Within r2SCAN on HSE06 geometries, Nb on Hf's site next to Sc on Hf's site in monoclinic HfO2 in P21/c (charge +1, spin 1/2, about C1 symmetry, nucleus: Hf with 7 O at 2.03 to 2.23 Å, 2.15 Å from the atom with the most spin) (remark: the isotropic part lacks core polarization) is found to have a ¹⁷⁷Hf isotropic hyperfine parameter a_iso of -17.3 MHz and a ¹⁷⁷Hf dipolar HFC A_dip (A∥ = A_iso + 2A_dip) of -0.58 MHz.